{"formula": "sample 11 of silicon contacted by amorphous Ti0.50Si0.50 with the Si atom at site 1 of plane 1 (adjacent to 3 Ti and 3 Si) replaced by B", "xc": "HSE06+SOC", "segregation energy from the bulk [eV]": -0.61, "shift of the electron barrier [eV]": 0.034}